Simulation summary

[r2SCAN with half a core hole] amorphous In-Zn-O with In:Zn = 5:1, O atom (neighbours In at 2.11 Å (which has 5 O), In at 2.12 Å (5 O), In at 2.23 Å (6 O), In at 2.27 Å (6 O); 3.8 Å from the defect) at an O vacancy (charge +2; the missing O was bonded to 3 In; nearest metals In at 1.9 Å, In at 2.1 Å, In at 3.0 Å, In at 3.6 Å and In at 3.7 Å), 1 eV line broadening, absolute energy scale set by the measured peak of ZnO (remark: such values missed their lab check; a learned potential made the glass; includes a lasting rearrangement of the glass): O K-edge onset energy (σ = 0.25 Mb) = 531.32 eV, normalized first moment of the O K-edge XAS spectrum over 528–548 eV = 538.52 eV, location of the 1st of 3 maxima in the O K-edge absorption cross-section = 533.0 eV, position of the 2nd of 3 oxygen K-edge absorption peaks = 538.6 eV, O K-edge XANES peak position (peak 3 of 3) = 542.6 eV
[r2SCAN ΔSCF on r2SCAN+rVV10 geometries] OH-terminated α-cristobalite SiO₂(101) bearing 4.9 single Si–OH groups per square nanometer, Si atom (in C8H23OSb2Si2; bonded to 3 C and Sb; one of 2 alike) of the adsorbed product of the step O-Sb(OEt)2* + Sb(SiMe3)3 → O-Sb(OEt)(Sb(SiMe3)2)* + SiMe3(OEt) (earlier: Sb(OEt)3 binds at O-H and loses OEt as EtOH), surface concentration Γ = 0.61 nm⁻² (remark: its lab check passed, but had no case like this; the product may have lower forms; less sure, as electrons probably drifted into a level that the hole pulls down): Si 2p3/2 binding energy (referenced to the vacuum level of the adsorbate-free surface, calibrated to one measured line) = 105.71 eV, E_B(Si 2p3/2) − E_B(substrate Si 2p3/2) = -2.94 eV, Si 2p3/2 XPS shift due to final-state effects, measured from the substrate's own peak = -1.14 eV
[r2SCAN molecular dynamics] reconstructed m-HfO₂(001) with S_O substitutions at 0.9 nm⁻², introduced after reconstruction of the bare surface, recoil ejection of S from the surface, single trajectory, topmost S bonded to 3 Hf atoms of the slab and given 8.566 eV of kinetic energy along the outward normal, 1.06 nm² supercell, T = 0 K: site-projected magnetic moment of the S (atomic spheres) at 7.62 fs = 0.00 μ_B, site-projected magnetic moment of the S (atomic spheres) at 15.91 fs = 0.00 μ_B, site-projected magnetic moment of the S (atomic spheres) at 23.9 fs = 0.00 μ_B, site-projected magnetic moment of the S (atomic spheres) at 35.81 fs = 0.34 μ_B, site-projected magnetic moment of the S (atomic spheres) at 51.76 fs = 0.80 μ_B, site-projected magnetic moment of the S (atomic spheres) at 69.76 fs = 0.88 μ_B
[TASK] an O vacancy near the interface of orthorhombic Hf0.5Zr0.5O2(100) on amorphous Al2O3, 3.4 Å into the amorphous Al2O3 from interface 1, at a site bonded to 3 Al (remark: one site in one model; a metastable level in HSE06; the defect moves or rebonds away from this site; a lower structure may be missing; the same calculation in HSE06 missed its lab check): position of the +2/+1 level above the valence-band top of orthorhombic Hf₀.₅Zr₀.₅O₂ = 4.94 eV
[harmonic transition-state theory on optB88-vdW//rev-vdW-DF2] the reaction AlH3(N(CH3)3)* → AlH3* + N(CH3)3* on Mo(110) precovered with 5.3 Br per nm², 1.12 nm² cell (remark: the same calculation in rev-vdW-DF2 missed its lab check on clean surfaces' barriers; the layer rearranges into a higher form than its reference, and a lower one may exist; only an estimate, as no saddle converged; may be too fast, as any rise to the separated fragments isn't counted): log10(reaction probability per collision from the gas) at 300 °C, site blocking by the layer ignored = 0.0
[harmonic transition-state theory on r2SCAN+rVV10//rev-vdW-DF2] the reaction AlClI3* → AlClI2* + I* on Al-terminated D023-ZrAl3(110) (remark: the same calculation in rev-vdW-DF2 missed its lab check on barriers; an earlier saddle may be higher): log10 of the forward rate constant in s⁻¹ at 200 °C = 11.0, log10 of the forward rate constant in s⁻¹ at 300 °C = 11.3, log10 of the forward rate constant in s⁻¹ at 400 °C = 11.5, log10 of the reverse rate constant in s⁻¹ at 300 °C, per site at unit coverages = -0.4
[collision-limit rate theory on CCSD(T)//ωB97X-D3(BJ)] the gas-phase ligand exchange VOCl3 + AlI3 → VOCl2I + AlClI2 (remark: not checked against measurements; no saddle was found, and the real rate may be far lower): log10 of the upper-bound bimolecular rate constant in cm³/(molecule·s) at 100 °C (high-pressure limit) = -9.7, log10 of the upper-bound bimolecular rate constant in cm³/(molecule·s) at 200 °C (high-pressure limit) = -9.6, log10 of the upper-bound bimolecular rate constant in cm³/(molecule·s) at 300 °C (high-pressure limit) = -9.6, log10 of the upper-bound bimolecular rate constant in cm³/(molecule·s) at 400 °C (high-pressure limit) = -9.6
[PBE0-D3(BJ)/SMD//B3LYP-D4] aqueous-phase scission of the silicon–germanium bond in SiF₃-Ge(GeH₃)₃ (a molecular model for SiGe) by the HF₂⁻ ion, 3 additional explicit H₂O, etchant at 1 mol L⁻¹, associative reaction path (remark: this method missed its lab check; rough, as its top isn't a saddle; ωB97M-V's barriers for Ge and SiGe are far above those from measured etch rates): maximum Gibbs energy rise from the reactants or any minimum to a later transition state at 25 °C = 35.0 kJ mol⁻¹, log10 of the pseudo-first-order Eyring rate constant per bond in s⁻¹ at 25 °C and 1 mol/L etchant = 6.7
[LDA + Kubo-Greenwood on PBEsol geometries] AlNi (Pm3̄m), P randomly substituted for Al, Al-site fraction 6%, overall site fraction 2.8/100, no phonons, direction-averaged: electrical resistivity in the T → 0 limit = 7.3 μΩ cm, residual resistivity per unit defect concentration = 2.6 μΩ cm per % of sites
[RPBE ΔSCF on r2SCAN+rVV10 geometries] adsorbate-free W(110), surface W atom (bonded to 10 W, and to Cl and Ta of the adsorbate; 0.1 Å above the adsorbate-free surface's top heavy atom; one of 2 alike) beside intact adsorbed TaCl5, surface concentration Γ = 0.88 nm⁻² (remark: its lab check passed, but had no case like this; partly dissociated, with a bond stretched by over 18%; at best metastable, as a reacted form is lower): W 4f7/2 binding energy (referenced to the Fermi level, calibrated to one measured line) = 31.30 eV, E_B(W 4f7/2) − E_B(substrate W 4f7/2) = -0.09 eV
[r2SCAN ΔSCF on HSE06 geometries] HfO₂/SiO₂ gate stack on Si(110), Hf atom (bonded to 5 O at 1.87 to 2.10 Å; 3.6 Å from the defect's centre; 4.0 Å into the amorphous HfO2 from the SiO2/HfO2 interface nearest the channel's lower face) at interstitial H (charge +1; 2.4 Å into the amorphous HfO2 from the SiO2/HfO2 interface nearest the channel's lower face) in a stack (remark: atoms' shifts narrowly missed their lab check; one small model of the interface; without the defect, a final state kept from drawing electrons into an empty level; a final state kept from drawing electrons into an empty level; the frozen core made Hf's shifts 21% too large in test molecules): Hf 4f BE shift vs. the same atom without the defect = 0.06 eV
[r²SCAN] Si2N2O (Cmc21), C on N's site next to C on N's site, charge +2: Bader partial charge q on one nitrogen atom lying 2.9 Å from the defect center = -2.31 e, Bader partial charge q on one oxygen atom lying 2.9 Å from the defect center = -1.62 e, Bader partial charge q on one oxygen atom lying 3.0 Å from the defect center = -1.63 e, Bader partial charge q on one oxygen atom lying 3.2 Å from the defect center = -1.62 e, Bader partial charge q on one nitrogen atom lying 3.4 Å from the defect center = -2.31 e, Bader partial charge q on one nitrogen atom lying 3.6 Å from the defect center = -2.30 e
[r2SCAN+rVV10] ZnF₂(110) plus one ZnF₂ unit, ligand transfer F* + HCl → Cl* + HF, which hands Cl to the added Zn atom (originally bonded to 5 F), 1.65 nm² slab cell (remark: not checked against measurements): adsorption energy before reaction (negative if bound) = -0.69 eV, reaction energy before product desorption, relative to the separated reactants = -0.92 eV, energy of the separated products relative to the separated reactants, in the most stable surface configuration found = -0.41 eV
[r²SCAN] AlRh (Pm3̄m), [111] tensile deformation with full transverse and shear relaxation (remark: past the first instability in r2SCAN): shortest Rh–Al bond length at peak stress among bonds present in the unstrained crystal = 2.53 Å, max. Rh-Al interatomic distance at max. stress (zero-strain neighbor list) = 3.16 Å, minimum Rh–Rh distance at maximum stress among atoms that are neighbors in the unstrained crystal = 3.12 Å, longest Rh–Rh bond length at peak stress (bonds as defined in the unstrained crystal) = 3.12 Å, minimum Al–Al distance at maximum stress among atoms that are neighbors in the unstrained crystal = 3.12 Å, longest Al–Al bond length at peak stress (bonds as defined in the unstrained crystal) = 3.12 Å
[HISS] rutile SnO₂ (P4₂/mnm), substitutional Pt on the Sn site, net magnetization 1 μB (q = +1), 0 μB (q = 0): configuration-coordinate difference ΔQ between the q = +1 and q = 0 equilibrium geometries = 1.23 amu^½ Å, ΔR_max between charge states +1 and 0 = 0.09 Å
[HISS] beta-Si₃N₄, complex of a N vacancy defect and a H interstitial, on N bonded to 3 Si at 1.73 Å on average, magnetization 0 μB per cell at charge 0 and 1 μB per cell at charge -1, not the lowest-energy form at charge -1 (remark: one charge is never the lowest (negative U); such barriers missed their lab check, and real ones can be far lower): E_b,n (classical, CC diagram, q = 0 before capture) = 0.04 eV, Marcus barrier height for electron trapping at the defect with charge 0 = 0.03 eV